DFT results

Within r2SCAN+rVV10 on rescaled rev-vdW-DF2 geometries, F diffusing outward at the Ni-terminated δ-phase Ni2Si(100) surface (axis convention b < a < c, 9.6 F atoms per nm² (5 per cell), most weakly bound atom from the most stable site within the top 2.15 Å below the surface to the most stable surface site, other atoms of the layer left on the surface) (remark: not checked against measurements; the layer reconstructs the surface, and other reconstructions may be lower; a whole plane shifted sideways, so it may depend on the slab's size; the saddle leads to a state with another adatom moved) is found to have a ZPE-uncorrected overall barrier of 0.23 eV.
Within r2SCAN + Landauer transport, a symmetric Σ9 (221)[1-10] tilt boundary with W-for-Ru substitution in RuAl (CsCl prototype) (solute coverage 1.25 atoms/nm²) (remark: this method missed its lab check on pure metals' clean boundaries; may not be converged) is found to have an increase in resistance-area product over the clean boundary of 0.313 fΩ m², an area-normalized resistance of 1.16 fΩ m², a R̄ of 61.6 % and a Landauer conductance per unit area of 0.5294 ×10¹⁵ S/m².
Within BEEF-vdW on rev-vdW-DF2 geometries, an ordered monolayer of the carboxylic acid C7HF5O2 (R-COOH → RCOO* + ½ H2, R = pentafluorophenyl) on bare Al(111) substrate (surface density 2.9 molecules per nm², 1 in each cell) (remark: this kind of calculation missed its lab check; such changes were mostly too negative; a thicker slab binds a little more weakly) is found to have a work function change upon coating of 0.13 eV.
Within LAK on r2SCAN geometries, an In atom (bonded to 7 O at 2.08 to 2.38 Å) in amorphous ternary oxide containing indium and gallium in a mole ratio of 2 to 1 (sample 8, generated by quenching, no defect introduced) (remark: such values missed their lab check, which had only other elements; a learned potential made the glass) is found to have a QCC C_Q for In-115 of -254 MHz.